Crystal  Case  Functional  Result
gas-phase reaction Rh(dmap)3 → Rh(dmap)2 + dmap  dmap: 1-dimethylamino-2-propoxo  PBE0-D3(BJ)  Rh-O distance to the leaving ligand in the reactant 1.968 Å; Rh-N distance to the leaving ligand in the reactant 2.247 Å; total Wiberg-Mayer bond order to the leaving ligand 0.86; Bader charge on the leaving ligand in the reactant -0.41 e; electronic dissociation energy to unrelaxed fragments 409 kJ/mol
gas-phase reaction Rh(hfac)(C2H4)2 → Rh(C2H4)2 + hfac  hfac: hexafluoroacetylacetonato  PBE0-D3(BJ)  Rh-O distance to the leaving ligand in the reactant 2.052 Å; total Wiberg-Mayer bond order to the leaving ligand 0.64; Bader charge on the leaving ligand in the reactant -0.69 e; electronic dissociation energy to unrelaxed fragments 495 kJ/mol
gas-phase reaction Rh(hfac)(CO)2 → Rh(CO)2 + hfac  hfac: hexafluoroacetylacetonato  PBE0-D3(BJ)  Rh-O distance to the leaving ligand in the reactant 2.036 Å; total Wiberg-Mayer bond order to the leaving ligand 0.60; Bader charge on the leaving ligand in the reactant -0.67 e; electronic dissociation energy to unrelaxed fragments 496 kJ/mol